Calculations on a neutral missing fluorine atom in BiSF (#186) (24-atom host supercell) with DFT-HSE06 (remark: doubtful: the moment doesn't fit the electron count, so bands are partly filled on this k-mesh) yield a calculated width of the largest electronic gap close to EF of 0.937 eV, a calculated energy gap between occupied and unoccupied states of 0.000 eV, a total spin moment per cell of 0.750 Bohr magnetons and a largest atomic spin magnetic moment of 0.116 Bohr magnetons.